Calculations on monoclinic Mo4PtNi (space group P2/m) with SG4 yield a DOS near E_F (about ±0.4 eV) of 0.806 states/eV per atom.